First-principles data

compound & symmetry & system & method & remark & result \\
\hline
dissociation of adsorbed (CH3)2NNH2 to adsorbed N(CH3)2 and NH2 on the Mo(110) surface with NH preadsorbed at a coverage of 10.7 nm⁻² & - & cell cross-section 1.12 nm^2 & r2SCAN+rVV10//rev-vdW-DF2 & the same calculation in rev-vdW-DF2 missed its lab check on clean surfaces' barriers; further bonds break past the saddle & intrinsic activation energy of the surface step, from the adsorbed reactant 0.74 eV \\
NbSi$_2$ & P6$_2$22 & Al$_{i}$ & optB86b-vdW on r2SCAN geometries & not checked against measurements; it pushes an atom of Si off its site & solution energy of Al relative to bulk Al 3.30 eV \\
non-crystalline SiO$_2$ layer over a non-crystalline InGaZnO$_4$ underlayer & - & In atom (bonded to 6 O at 2.03 to 2.37 Å; 3.2 Å from the defect's centre; 1.8 Å into the amorphous InGaZnO4 from the interface) at a Ga vacancy with added H (charge -2; 3.0 Å into the amorphous InGaZnO4 from the interface) in a stack & HSE06 ΔSCF & atoms' shifts narrowly missed their lab check; one small model of the interface; includes a wider rearrangement of the stack & In 3d chemical shift from the average binding energy in the bulk-like region of the amorphous InGaZnO$_4$ in the absence of the defect -0.40 eV \\
(100)-oriented aluminum with 0.8 × 10¹⁴ fluorine atoms/cm² added to its bare surface & - & recoil ejection of Al from the surface, kick along the outward normal to the Al atom, which has 8 Al-Al and 1 Al-F bonds to the surface and lies 1.16 Å below the highest atom, 1.27 nm² cell at 0 K & r2SCAN+rVV10 on r2SCAN geometries & the same calculation in r2SCAN missed its lab check on differences between elements' cohesive energies & ΔE for removal of neutral Al to infinity (all atoms frozen) 4.66 eV \\
bare GaAs(110) & - & surface Ga atom (bonded to 2 As, and to O of the adsorbate; 0.5 Å below the adsorbate-free surface's top heavy atom) beside reacted H2O2 (split into H2O (on Ga) and O (on As and Ga)), coverage 0.74 per nm² & PBEsol ΔSCF on r2SCAN+rVV10 geometries & its lab check passed, but had no case like this; other products may be lower & Ga 2p3/2 binding energy shift relative to the substrate peak 0.44 eV \\
the gas-phase dissociative electron attachment e⁻ + CoCp(C2H4) → Co(C2H4)⁻ + Cp & - & - & CCSD(T)//ωB97X-D3(BJ) & not checked against measurements; spin-contaminated; a ground state's spin is unsure & E$_{th}$ (thermochemical, 0 K) 3.76 eV \\
amorphous Ga2O3 & - & O atom (of a hydroxyl; neighbours Ga at 1.87 Å (which has 4 O), Ga at 2.22 Å (5 O); H at 0.969 Å; 0.97 Å from the defect) at interstitial H (charge +1; as a hydroxyl; nearest metals Ga at 2.4 Å, Ga at 2.7 Å, Ga at 3.1 Å, Ga at 3.3 Å and Ga at 3.3 Å), 1 eV broadening, energy scale calibrated to ZnO's measured peak & r2SCAN with a full core hole & such values missed their lab check; a learned potential made the glass & E$_{onset}$ (O K-edge, σ = 0.25 Mb) 533.24 eV; centre of gravity of the oxygen K-edge X-ray absorption spectrum over 528–548 eV 539.18 eV; energy of the 1st of 4 peaks in the oxygen K-edge X-ray absorption spectrum 535.4 eV; O K-edge XAS peak position (peak 2 of 4) 538.6 eV; E$_{peak}$ (O K-edge absorption, peak 3 of 4) 540.5 eV; O K-edge XANES peak energy (peak 4 of 4) 545.5 eV \\
Si(CH3)3N(CH3)2(ads) on clean Cu(110) & - & coverage 0.93 per nm², intact & r2SCAN+rVV10 & - & Q$_{Bader}$(adsorbate), net -0.01 e; change in work function on adsorption (ΔΦ) -1.22 eV \\
Si$_2$Ta & P6$_2$22 & Y diffusion via vacancies, on Ta's site, paired with a vacancy of Ta & optB86b-vdW on r2SCAN geometries & not checked against measurements & solute–vacancy binding enthalpy at 0 K (positive when the pair is bound) 0.22 eV \\
ordered In$_{0.25}$Al$_{0.75}$P & P$\bar{4}$3m & Ni$_{In}$, an ordered alloy & DD-RSH-CAM & this method missed its lab check on levels & ZPL position for electron capture by a center of charge 0 2.25 eV; reorganization energy for electron capture by the q = 0 defect 0.19 eV; mean phonon energy ħω for electron capture at q = 0 39 meV; lower bound on the electron–phonon coupling strength (Huang–Rhys S) for electron capture at defect charge 0 4.8; classical activation energy for non-radiative electron capture by a centre of charge 0 5.77 eV; vertical emission energy for radiative electron capture by the 0 state 2.07 eV \\
Sc,Mo:Hf$_{0.5}$Zr$_{0.5}$O$_2$, orthorhombic Pbcn, 12.5% Sc + 6.25% Mo on cation sites & - & stress-free, one quasi-random Hf13Zr13Sc4Mo2O64 cell & PBEsol & not checked against measurements & shortest pseudocubic lattice parameter 4.916 Å; intermediate axis length of the pseudocubic unit cell 5.185 Å; maximum pseudocubic lattice parameter 5.700 Å \\
diamond-cubic Ge & Fd$\bar{3}$m & Si$_{Ge}$–Si$_{Ge}$, at the measured lattice, charge 0, D3d symmetry, local vibrational mode: the highest of 3, shared by the defect's Si and Si & r2SCAN & - & isotopic shift of the harmonic frequency on replacing both ²⁸Si atoms of the defect with ³⁰Si -14.7 cm-1 \\
dimerized Si$_{0.5}$Ge$_{0.5}$(100)-(2×1) with all dimer atoms singly capped by chlorine & - & etch step (*Ge)(*Si)GeCl2 → the surface without it + GeCl2(g) (GeCl2 leaving; once the site has reacted with 1 HCl), at the Ge that starts bonded to Cl at 2.17, Cl at 2.18, Si at 2.41 and Ge at 2.45 Å, whose 2.41 Å bond breaks, whose 2.45 Å bond breaks, 1.22 nm² cell & HSE06-D3(BJ)//r2SCAN+rVV10 & includes the strain of a crowded layer; its k-points omit Γ, so the gap may be too wide; one random arrangement of the alloy & theoretical energy gap E$_g$ of the thin slab with its surface states prior to the reaction 1.94 eV; highest occupied orbital energy of the initial slab on the absolute vacuum scale -6.61 eV; vacuum-referenced lowest unoccupied eigenvalue of the slab prior to the step -4.67 eV; theoretical HOMO–LUMO gap of the thin slab after the step (including surface states, any gaseous product removed) 1.03 eV; top of the slab's occupied states relative to vacuum at the end of the step, with any evolved gas removed -6.59 eV; vacuum-referenced energy of the slab's lowest unoccupied state after reaction and desorption of any volatile product -5.56 eV \\
α-Al2O3 & R-3c & Zn on Al's site next to interstitial H, charge -1, spin 1/2, about C3 symmetry, nucleus: O with 4 Al at 1.82 to 2.03 Å, 4.27 Å from the atom with the most spin, mean of 3 alike & r2SCAN on HSE06 geometries & this charge is never the stable one & quadrupolar coupling constant χ of oxygen-17 2.10 MHz; ∫(ρ↑ − ρ↓) dV over the atom's Voronoi cell 0.003 electrons \\
Er-doped polar orthorhombic ZrO$_2$ (Pca2₁) with Er on 6.25% of cation sites and charge-compensating vacancies on 1.56% of O sites & - & (111) film at +2% biaxial strain, one quasi-random Zr30Er2O63 cell, uniform polarization reversal through the tetragonal structure & HSE06 on r2SCAN+rVV10 geometries & not checked against measurements & ferroelectric switching barrier 21.2 meV per formula unit \\
homogeneous gas-phase protolytic reaction between SiHCl$_2$CH$_3$ and HCl producing SiHCl$_3$ and CH$_4$ & - & - & PW6B95-D3(BJ)//ωB97X-D3(BJ) & - & enthalpy of reaction at 298 K -84.2 kJ/mol \\